Simulation summary

- Al (space group Fm3̄m), Si at a substitutional site: DFT (r2SCAN) (remark: not checked against measurements) solution energy (against bulk Si) 0.60 eV